Calculated properties

SbHSF₁₀ [P2₁/c, No. 14]
functional: r2SCAN+rVV10
calculated lowest direct energy gap with spin–orbit effects: 6.05 eV

TiInSbO₆ [P3̄1c, No. 163]
functional: DFT (r2SCAN)
calculated lowest direct energy gap with spin–orbit effects: 3.26 eV